First-principles data

Hf2TaS2Se4 [P3m1], neutral Se-on-S antisite (next to 3 Ta), 36-atom cell, from the pure elements by vdW-DF (remark: doubtful: it includes the strain energy of another functional's geometry) -> E_form 0.65 eV
CdSnPAs [P1], Se substituting for P, 1 in 10 by MS1 (remark: doubtful: it includes the strain energy of another functional's geometry) -> substitution energy -0.03 eV
NiSi2 [Fm-3m] by AM05 -> electronic DOS in a window of about ±0.4 eV centered on the Fermi energy 0.290 states/eV per atom
Hf2Pt3Pd, film, in (110) orientation,, roughly 7 angstroms thick by hybrid DFT (HSE06) -> electronic DOS in a window of about ±0.2 eV centered on the Fermi energy 0.288 states/eV per atom
breyite (monocalcium silicate) [P-1], substitutional Pb on the Si site (site 2 of 3), 1 out of 6 by M05-2X -> calculated largest eigenvalue gap in the neighborhood of the Fermi level 7.661 eV, calculated HOMO-LUMO energy gap ΔEHL 7.661 eV
Ta3As [I-4], (110) surface, 14.5 Å film by DFT (r2SCAN) -> E_vac − EF 3.70 eV
ScPtSn, film, in (110) orientation,, ~9 Å thick, outermost Pt replaced by Au by DFT-PBEsol -> E_vac − EF 4.25 eV
Sc3Rh2Ag [P4/mmm], (110) surface, 9.0 Å film by DFT-PBEsol -> E_vac − EF 3.87 eV
Li2EuGeS4 [I-42m], (100) surface plane, t_film = 16.2 Å by DFT-PBEsol -> max. atomic spin moment ms 6.833 Bohr magnetons
TaRh3, (111) film, about 11 Å thick, with Pd for the outermost Rh by hybrid DFT (HSE06) -> calculated bandgap 0.00 eV
RuRh7 [Fm-3m], neutral Ru vacancy, 32-atom cell by hybrid DFT (HSE06) -> electronic DOS in a window of about ±0.4 eV centered on the Fermi energy 0.848 states/eV per atom
SrPtIn [P-62m], (10-10) surface, 13.1 Å film by SOGGA -> calculated bandgap 0.00 eV